harmonic transition-state theory on optB88-vdW//rev-vdW-DF2 run on dissociation of adsorbed (CH₃)₃CNH into adsorbed (CH₃)₃CN and H on Mo(110) (remark: the same calculation in rev-vdW-DF2 missed its lab check on barriers) finished: log10 of the forward rate coefficient in s⁻¹ at 200 °C = 11.1, log10 of the forward rate coefficient in s⁻¹ at 300 °C = 11.5, log10 of the forward rate coefficient in s⁻¹ at 400 °C = 11.8, base-10 logarithm of the per-site reverse rate constant in s⁻¹ at 300 °C and unit coverages = 0.3
harmonic transition-state theory on rev-vdW-DF2 run on the reaction Ru(EtCp)* → Ru(cyclo[C(CH2CH3)CCHCHCH])* + H* on Ru(10-15) (remark: this method missed its lab check on barriers; the barrier may be far too high, as the path may not begin at the reactant's lowest pose) finished: log10 of the forward rate coefficient in s⁻¹ at 200 °C = 3.3, log10 of the forward rate coefficient in s⁻¹ at 300 °C = 5.1, log10 of the forward rate coefficient in s⁻¹ at 400 °C = 6.4, base-10 logarithm of the per-site reverse rate constant in s⁻¹ at 300 °C and unit coverages = 4.8